Calculated properties

crystal	case	theory	remark	result
the gas-phase protolysis WCl6 + CH3OH → W(CH3O)Cl5 + HCl	-	PBE0-D3(BJ)//ωB97X-D3(BJ)	the same calculation in ωB97M-V missed its lab check on transition metals' reaction enthalpies	reaction enthalpy at 298 K -54.9 kJ/mol
gas-phase reaction CH2CHCHCHCCH → CH2CHCCCCH + H2	-	r2SCAN+rVV10//PBE0-D3(BJ)	not checked against measurements	reaction enthalpy at 298 K 172.3 kJ/mol
gas-phase reaction Al(iPr-amd)I2 → Al(iPr-amd)I + I	iPr-amd: N,N'-diisopropylacetamidinate	PBE0-D3(BJ)	not checked against measurements	reaction enthalpy at 298 K 358.5 kJ/mol; reaction entropy at 298 K and 1 bar 141 J/(mol K)
the gas-phase reaction HCl + Si(O)(OSiH3)2 → SiCl(OH)(OSiH3)2	second reactant: a molecular model of a silanone, which is an Si=O; surface modeled: silica	ωB97M-V//ωB97X-D3(BJ)	not checked against measurements	reaction enthalpy at 298 K -284.2 kJ/mol; Gibbs energy of reaction at 100 °C and 1 bar -235.7 kJ/mol; Gibbs energy of reaction at 200 °C and 1 bar -222.6 kJ/mol; Gibbs energy of reaction at 300 °C and 1 bar -209.5 kJ/mol; Gibbs energy of reaction at 400 °C and 1 bar -196.6 kJ/mol
the gas-phase reaction SiH3N(CH3)2 → SiH3NCH3 + CH3	-	CCSD(T)//PBE0-D3(BJ)	not checked against measurements	reaction enthalpy at 298 K 354.9 kJ/mol
the gas-phase protolysis Rh(CH2CHCH2)(CO)2 + HI → RhI(CO)2 + CH3CHCH2	-	PW6B95-D3(BJ)//ωB97X-D3(BJ)	the same calculation in ωB97M-V missed its lab check on transition metals' reaction enthalpies	reaction enthalpy at 298 K -5.4 kJ/mol
gas-phase oxidative addition Ir(MeCp) + H2O → IrH(MeCp)(OH)	-	CCSD(T)//ωB97X-D3(BJ)	the same calculation in ωB97M-V missed its lab check on transition metals' reaction enthalpies; strong spin-orbit coupling is left out	reaction enthalpy at 298 K -287.4 kJ/mol
gas-phase oxidative addition of SiH₂Cl₂ to Ru(CO)₃ to form RuH(SiHCl₂)(CO)₃	-	PW6B95-D3(BJ)//ωB97X-D3(BJ)	the same calculation in ωB97M-V missed its lab check on transition metals' reaction enthalpies	reaction enthalpy at 298 K -177.9 kJ/mol
gas-phase oxidative addition of HCl to RhCl(PF₃) to form RhHCl₂(PF₃)	-	PW6B95-D3(BJ)//ωB97X-D3(BJ)	the same calculation in ωB97M-V missed its lab check on transition metals' reaction enthalpies	reaction enthalpy at 298 K -111.9 kJ/mol
gas-phase reaction cyclo[CH(CH3)CH2CH2CH2CH2] → cyclo[CH2CH2CH2CH2CH] + CH3	-	r2SCAN+rVV10//PBE0-D3(BJ)	-	reaction enthalpy at 298 K 321.2 kJ/mol
the gas-phase reaction cyclo[CHCHCHCHCHCHCHCH] → cyclo[CCHCHCHCHCHCHCH] + H	-	r2SCAN+rVV10//PBE0-D3(BJ)	-	reaction enthalpy at 298 K 365.2 kJ/mol
gas-phase reaction Ga(NEt2)3 + H2O → Ga(NEt2)2(OH) + HNEt2	-	CCSD(T)//PBE0-D3(BJ)	not checked against measurements	reaction enthalpy at 298 K -23.6 kJ/mol
gas-phase formation of Re(CH₃)F₅ and Al(CH₃)₂F from ReF₆ and Al(CH₃)₃ via ligand exchange	-	r2SCAN-D4//ωB97X-D3(BJ)	not checked against measurements; strong spin-orbit coupling is left out	reaction enthalpy at 298 K -94.8 kJ/mol
gas-phase silylation reaction MoO₂F₂ + SiH₂Cl₂ → MoO₂(SiHCl₂)F + HF	-	ωB97M-V//ωB97X-D3(BJ)	not checked against measurements; a species has a lower, rearranged form	reaction enthalpy at 298 K 115.9 kJ/mol; Gibbs energy of reaction at 100 °C and 1 bar 119.9 kJ/mol; Gibbs energy of reaction at 200 °C and 1 bar 121.8 kJ/mol; Gibbs energy of reaction at 300 °C and 1 bar 123.7 kJ/mol; Gibbs energy of reaction at 400 °C and 1 bar 125.7 kJ/mol
gas-phase reaction NiCl2 + NH3 → NiCl(NH2) + HCl	-	r2SCAN-D4//PBE0-D3(BJ)	not checked against measurements	reaction enthalpy at 298 K 83.8 kJ/mol
gas-phase reaction In(NHMe)3 → InH(NHMe)2 + HN=CH2	-	CCSD(T)//PBE0-D3(BJ)	not checked against measurements	reaction enthalpy at 298 K 92.7 kJ/mol
gas-phase oxidative addition RhCp(CO) + CH4 → RhH(CH3)Cp(CO)	-	r2SCAN-D4//ωB97X-D3(BJ)	the same calculation in ωB97M-V missed its lab check on transition metals' reaction enthalpies	reaction enthalpy at 298 K -90.1 kJ/mol
gas-phase addition Ta((CH3)3CN)(N(CH3)2)3 + HI → Ta((CH3)3CNH)(N(CH3)2)3I	-	ωB97M-V//ωB97X-D3(BJ)	not checked against measurements	reaction enthalpy at 298 K -145.3 kJ/mol; Gibbs energy of reaction at 100 °C and 1 bar -87.6 kJ/mol; Gibbs energy of reaction at 200 °C and 1 bar -72.1 kJ/mol; Gibbs energy of reaction at 300 °C and 1 bar -56.7 kJ/mol; Gibbs energy of reaction at 400 °C and 1 bar -41.3 kJ/mol
gas-phase reaction HfI4 + Si(NH2)4 → Hf(NH2)I3 + SiI(NH2)3	second reactant: a molecular model of an amino group; surface modeled: silicon nitride	PBE0-D3(BJ)//ωB97X-D3(BJ)	not checked against measurements; the pair has a much lower bound form, so the molecule may stay on the site instead	reaction enthalpy at 298 K 36.9 kJ/mol
gas-phase ligand substitution of InF₃ with SiH₃N(CH₃)₂, giving In(N(CH₃)₂)F₂ and releasing SiH₃F	-	PW6B95-D3(BJ)//ωB97X-D3(BJ)	not checked against measurements	reaction enthalpy at 298 K -50.5 kJ/mol
gas-phase reaction Al(CH3)ClF → AlClF + CH3	-	PBE0-D3(BJ)	not checked against measurements	reaction enthalpy at 298 K 340.3 kJ/mol; reaction entropy at 298 K and 1 bar 147 J/(mol K)
the gas-phase ligand exchange HfF4 + SiH3N(CH3)2 → Hf(N(CH3)2)F3 + SiH3F	-	PW6B95-D3(BJ)//ωB97X-D3(BJ)	not checked against measurements	reaction enthalpy at 298 K 21.6 kJ/mol
insertion channel of the gas-phase SiCl₂ + SiH₂Cl₂ reaction leading to SiHCl₂SiHCl₂	-	CCSD(T)//ωB97X-D3(BJ)	-	reaction enthalpy at 298 K -131.5 kJ/mol
gas-phase reaction Ti(NMe2)3(OtBu) → Ti(NMe2)3(OH) + Me2C=CH2	-	PBE0-D3(BJ)	not checked against measurements	reaction enthalpy at 298 K 81.1 kJ/mol; reaction entropy at 298 K and 1 bar 188 J/(mol K)
gas-phase reaction Cu(Me-amd) → CuH + CH3NC(CH3)NCH2	Me-amd: N,N'-dimethylacetamidinate	CCSD(T)//PBE0-D3(BJ)	not checked against measurements	reaction enthalpy at 298 K 170.3 kJ/mol
gas-phase ligand substitution of Al(CH₃)₂Cl with SiH₃N(CH₃)₂, giving Al(N(CH₃)₂)(CH₃)₂ and releasing SiH₃Cl	-	CCSD(T)//ωB97X-D3(BJ)	not checked against measurements	reaction enthalpy at 298 K 32.7 kJ/mol
gas-phase reaction PtMe2(cod) + NH3 → PtMe(NH2)(cod) + CH4	cod: 1,5-cyclooctadiene	PBE0-D3(BJ)	not checked against measurements	reaction enthalpy at 298 K -16.4 kJ/mol; reaction entropy at 298 K and 1 bar -10 J/(mol K)
gas-phase oxidative addition RhCp(CO) + SiH2Cl2 → RhH(SiHCl2)Cp(CO)	-	r2SCAN-D4//ωB97X-D3(BJ)	the same calculation in ωB97M-V missed its lab check on transition metals' reaction enthalpies	reaction enthalpy at 298 K -247.0 kJ/mol
gas-phase reaction Nb(NMe2)5 + H2 → NbH(NMe2)4 + HNMe2	-	CCSD(T)//PBE0-D3(BJ)	not checked against measurements	reaction enthalpy at 298 K 61.6 kJ/mol
gas-phase reaction AlF3 → AlF2 + F	-	r2SCAN+rVV10//PBE0-D3(BJ)	not checked against measurements	reaction enthalpy at 298 K 634.1 kJ/mol
gas-phase reaction SiH3Br → SiH2Br + H	-	CCSD(T)//PBE0-D3(BJ)	not checked against measurements	reaction enthalpy at 298 K 381.3 kJ/mol
gas-phase reaction In(NMe2) → InH + MeN=CH2	-	ωB97M-V//PBE0-D3(BJ)	not checked against measurements	reaction enthalpy at 298 K 139.3 kJ/mol; Gibbs energy of reaction at 298 K and 1 bar 97 kJ/mol; Gibbs energy of reaction at 500 K and 1 bar 67 kJ/mol; Gibbs energy of reaction at 700 K and 1 bar 38 kJ/mol